Computed values

crystal & system & method & remark & shortest Hf–O bond [Å] & largest bond length d(Hf–O) [Å] & substrate–adsorbate bond distance d(Hf–N) [Å] \\
\hline
OH-terminated m-HfO$_2$($\bar{1}$11) (terminal OH: 2.3 nm⁻², bridging OH: 2.3 nm⁻²) & surface Hf atom (bonded to 6 O, and to N of the adsorbate; 1.6 Å below the adsorbate-free surface's top heavy atom) beside intact adsorbed (3-aminopropyl)triethoxysilane, at a coverage of 0.76/nm² & r2SCAN+rVV10 & partly dissociated, with a bond stretched by over 18%; a bond of the surface opens & 2.05 & 2.22 & 2.35 \\